First-principles data

## tantalum(V) oxide (space group Pmmn), manganese substitutional on tantalum (Mn_Ta), doped with 25% manganese
LDA+U results
total spin moment per cell: 2.006 Bohr magnetons
maximum local spin moment: 2.930 Bohr magnetons

## Ba₃MgTaNbO₉ (space group P3m1), neutral niobium interstitial (Nbᵢ), cell size N_atoms = 30
optPBE-vdW results
total spin moment per cell: 2.91 Bohr magnetons
maximum local spin moment: 1.606 Bohr magnetons

## rhombohedral Sb2Te3 (space group R-3m), Ni substituting for Sb, 1 in 14
HSE06 results
remark: doubtful: the k-mesh, or the interpolation on it, may be too coarse
total spin moment per cell: 3 Bohr magnetons

## B₆P₂AsSb₃ (space group P3m1), neutral boron vacancy defect (Vac_B) (next to 3 As and 1 Sb), cell size N_atoms = 48
optB86b-vdW results
remark: doubtful
total spin moment per cell: 0.123 Bohr magnetons
maximum local spin moment: 0.010 Bohr magnetons

## CoC₁₄N₂H₁₈O₅ (space group Pm), phosphorus substitutional on oxygen (P_O) (site 1 of 5), 1 out of 5
LDA results
total spin moment per cell: 0.000 Bohr magnetons
maximum local spin moment: 0.025 Bohr magnetons

## SrSiO3 (space group P-1), Na substituting for Sr (site 3 of 3), 1 in 6
r2SCAN results
total spin moment per cell: 1 Bohr magnetons
maximum local spin moment: 0.188 Bohr magnetons

## In4N3P (space group Pm), neutral P interstitial, 32-atom cell
r²SCAN+D3(BJ) results
total spin moment per cell: 1 Bohr magnetons
maximum local spin moment: 0.201 Bohr magnetons

## Cs₂BaThS₄ (space group P2/m), arsenic substitutional on sulfur (As_S) (next to 1 Th), doped with 6.25% arsenic
OFR2 results
total spin moment per cell: 1.006 Bohr magnetons
maximum local spin moment: 0.328 Bohr magnetons

## Cs₆OTe₂ (space group Fm3̄m), arsenic substitutional on tellurium (As_Te), doped with 25% arsenic
LDA results
total spin moment per cell: 1 Bohr magnetons

## nickel monoxide (space group R3̄m), calcium substitutional on nickel (Ca_Ni), 1 out of 14
r2SCAN results
total spin moment per cell: 2 Bohr magnetons
maximum local spin moment: 1.569 Bohr magnetons

## β-lead monoxide (space group Pbcm), iridium substitutional on lead (Ir_Pb), 1 out of 16
DD-RSH-CAM results
total spin moment per cell: 1 Bohr magnetons
maximum local spin moment: 0.792 Bohr magnetons

## Mg₃Zn₅S₅Se₃ (space group Pm), arsenic substitutional on selenium (As_Se) (site 3 of 3), 1 out of 6
r²SCAN+rVV10 results
remark: doubtful: the moment doesn't fit the electron count, so bands are partly filled on this k-mesh
total spin moment per cell: 0.778 Bohr magnetons
maximum local spin moment: 0.236 Bohr magnetons